First-principles data

| formula | case | theory | remark | Bader charge of the attacked La [e] | Bader charge of the leaving O [e] |
|---|---|---|---|---|---|
| a-La2Si2O7 | reaction La-O + NH3 → La-NH2 + H-O of one molecule with one La-O bond, at one 2.43 Å bond picked as typical, with the attacked La bonded to 8 O, and the leaving O to 1 Si and 2 La at angles of 108° and 157° to the bond, before the molecule comes | r2SCAN+rVV10 | a learned potential made the glass | 2.26 | -1.55 |